{"compound": "gaseous Si(NMe2)3", "system": "name: tris(dimethylamido)silicon", "method": "binary-encounter-Bethe (BEB) theory on Hartree-Fock orbitals with an ωB97M-V threshold", "remark": "not checked against measurements", "σ_ion (total, electron impact, 50 eV) [Å²]": 24.7, "σ_ion (total, electron impact, 70 eV) [Å²]": 26.3, "σ_ion (total, electron impact, 100 eV) [Å²]": 25.6, "σ_ion (total, electron impact, 200 eV) [Å²]": 20.3, "σ_ion (total, electron impact, 500 eV) [Å²]": 11.9, "σ_ion (total, electron impact, 1000 eV) [Å²]": 7.19}
{"compound": "Co1 Si2", "space_group": "Fm-3m", "system": "Sn dissolved, rich limits set by the pure elements or spontaneous vacancies, ignoring other compounds", "method": "optB86b-vdW on r2SCAN geometries", "remark": "not checked against measurements", "activation energy for interstitial diffusion at equilibrium under Co-rich conditions, referenced to the most stable site [eV]": 4.67, "activation energy for interstitial diffusion at equilibrium under Si-rich conditions, referenced to the most stable site [eV]": 4.00}